First-principles data

Crystal, Symmetry, Method, r2SCAN electronic dielectric constant, measured
CsAgHfSe2S, "P21/m, No. 11", r2SCAN meta-GGA, 6.14, -
BaMg2N2, "P-3m1, No. 164", r2SCAN meta-GGA, 6.25, -
GaSn3I5Cl4, "P-3, No. 147", r2SCAN meta-GGA, 4.99, -
RbCdBrCl2, "P4/mbm, No. 127", r2SCAN meta-GGA, 3.27, -
NaSbSe2, "Fd-3m, No. 227", r2SCAN meta-GGA, 10.68, -
CaMgTe2, "R-3m, No. 166", r2SCAN meta-GGA, 6.60, -
RuTeSe, Pmn21, r2SCAN meta-GGA, 17.00, -
AgBiS2, P3121, r2SCAN meta-GGA, 12.67, -
BeAl2Si2O8, "I41/acd, No. 142", r2SCAN meta-GGA, 2.99, -
CuAl3PN5, "C2221, No. 20", r2SCAN meta-GGA, 4.95, -
MgBe4Se2S3, "Imm2, No. 44", r2SCAN meta-GGA, 4.95, -
Hf3MoTe3O2F16, "C2, No. 5", r2SCAN meta-GGA, 3.16, -
ordered Hg0.5Cd0.5SiAs2, "Pc, No. 7", r2SCAN meta-GGA, 12.74, -
CaYGaGeO6, Pc, r2SCAN meta-GGA, 4.08, -
RbGaH3, "P21/c, No. 14", r2SCAN meta-GGA, 2.93, -
3R-MoSe2, R3m, r2SCAN meta-GGA, 12.96, "MoSe2 (2H, P63/mmc): electronic permittivity 17.1 (in the basal plane, infrared reflectivity)"
LaHoSiO4Te, "Pbcm, No. 57", r2SCAN meta-GGA, 5.51, -
LiIn2AsSe2, "I-4m2, No. 119", r2SCAN meta-GGA, 7.18, -
ordered Mg0.2Hg0.8Se0.2S0.8, "I-4, No. 82", r2SCAN meta-GGA, 8.33, -
Cs2Pd3Te4, "Fmmm, No. 69", r2SCAN meta-GGA, 8.43, -
Ba8O(O2)7, "C2/m, No. 12", r2SCAN meta-GGA, 3.43, -
Li2HgSiO4, Pc, r2SCAN meta-GGA, 3.49, -
OsSi4P4, "P1, No. 1", r2SCAN meta-GGA, 13.15, -
NaLiBe3O4, "P-1, No. 2", r2SCAN meta-GGA, 2.76, -